First-principles data

ordered HgS0.4Se0.4Te0.2 (No. 21) by HSE06 (remark: doubtful: it includes the strain energy of another functional's geometry) => energy relative to the Imm2 order with 29% unlike pairs 0.514 meV/atom